DFT results

UCoGa in P-62m, +1.6% biaxial strain in the (0001) plane
functional: optB88-vdW+SOC
density of states within about 0.2 eV of the Fermi level: 1.506 states/eV per atom
largest spin moment on one atom: 1.084 μB
largest orbital moment on one atom, in size: 1.104 μB

CaMg3La2Ni4 in No. 21, lattice fixed to that of CaMg3La2Pt4
functional: N12
density of states within about 0.2 eV of the Fermi level: 0.673 states/eV per atom

Co2IrAl4 in No. 166, lattice fixed to that of Co2NiAl4
functional: DFT-LDA
density of states within about 0.2 eV of the Fermi level: 0.532 states/eV per atom

Cu6Ge in No. 166
functional: SCAN
density of states within about 0.2 eV of the Fermi level: 0.277 states/eV per atom

Cd3Y3AgCuZn in P-6
functional: SCAN
density of states within about 0.2 eV of the Fermi level: 0.674 states/eV per atom

Hf5Hg4Al in No. 123, lattice fixed to that of Hf5Zn4Al
functional: PBEsol+SOC
density of states within about 0.2 eV of the Fermi level: 0.626 states/eV per atom

Ti8Ni in No. 139, P = 12 GPa
functional: SOGGA11
density of states within about 0.2 eV of the Fermi level: 1.753 states/eV per atom

IrCo2PtAl4 in No. 166
functional: DFT-LDA
density of states within about 0.2 eV of the Fermi level: 0.522 states/eV per atom
spin polarisation near the Fermi level: 21.00 %
largest spin moment on one atom: 0.486 μB

Nb7Ru in No. 229, +4.5% [001] uniaxial strain, lateral dimensions fixed
functional: r2SCAN meta-GGA
density of states within about 0.2 eV of the Fermi level: 1.107 states/eV per atom
energy relative to the unstrained cell: 29.31 meV/atom
uniaxial stress, positive in tension: 11.75 GPa

MnRu5Ga4 in No. 123, lattice fixed to that of MnCo5Ga4
functional: BEEF-vdW
density of states within about 0.2 eV of the Fermi level: 0.656 states/eV per atom
spin polarisation near the Fermi level: 17.28 %
largest spin moment on one atom: 2.419 μB

TiAg2Al4 in No. 166
functional: r2SCAN meta-GGA
density of states within about 0.2 eV of the Fermi level: 0.358 states/eV per atom

W2NbS2Se2Te2 in No. 156
functional: HSE06+D3(BJ)
density of states within about 0.2 eV of the Fermi level: 0.322 states/eV per atom